FeBi (Cmcm) by DFT-LDA (remark: not the ground state) → electronic density of states near the Fermi level (within about 0.4 eV) 1.443 states/eV per atom, largest atomic spin magnetic moment 2.079 μB